Simulation summary

Pb$_{2}$SnSiP$_{4}$ (space group I$\bar{4}$) by GLLB-SC -> average electron effective mass 0.34 m0
SnPt$_{3}$S$_{8}$ (space group C2/m), under biaxial strain of +2.4% in the (100) plane by LDA -> average electron effective mass 0.37 m0
C8H14O4 (space group P1), +0.5% biaxial strain in the (010) plane by HSE06+D3(BJ) (remark: doubtful) -> average electron effective mass 5.76 m0
wolframite-type MgWO4 (space group P2/c), -1.5% uniaxial strain along [010], other dimensions held by GGA-PBEsol -> average electron effective mass 2.37 m0
tellurium tetrabromide (space group I4$_{1}$/amd) by rev-vdW-DF2 -> average electron effective mass 0.80 m0
B$_{4}$PAsSb$_{2}$ (space group Amm2) by r²SCAN -> average electron effective mass 0.32 m0
Ga$_{4}$Se$_{3}$S (space group Cm) by rev-vdW-DF2 -> average electron effective mass 0.12 m0
Mg$_{2}$Hg$_{3}$ZnS$_{6}$ (space group P3m1), pressurized to 1 GPa by HSE -> average electron effective mass 0.16 m0
GaAl4As5 (space group I-4m2), -1% uniaxial strain along [110] by GGA-PBEsol -> average electron effective mass 0.32 m0
Li$_{2}$TaNbO$_{6}$ (space group Imm2) by GGA-PBEsol -> average electron effective mass 0.53 m0
IrAuS$_{4}$ (space group P2/m), under biaxial strain of +0.75% in the (001) plane by TASK -> average electron effective mass 0.50 m0
InSH (space group Pm) by SCAN+rVV10 -> average electron effective mass 0.32 m0
YInGaN$_{3}$ (space group Imm2) by r²SCAN+rVV10 -> average electron effective mass 0.13 m0
Pb$_{2}$SnZnS$_{4}$ (space group Pm) by MS0 -> average electron effective mass 0.55 m0
Rb$_{2}$SrSn$_{2}$Se$_{4}$ (space group C2/m) by GGA-PBEsol -> average electron effective mass 0.29 m0
tetragonal scheelite bismuth vanadate (space group I4$_{1}$/a), under biaxial strain of +1.6% in the (001) plane by r²SCAN+SOC -> average electron effective mass 1.25 m0